Calculated properties

formula & space group & method & bulk modulus B$_{0}$ [GPa] \\
\hline
SnSi$_{2}$CO$_{8}$ & C2 & MACE-MPA-0+D3(BJ) (machine-learned potential) & 47 \\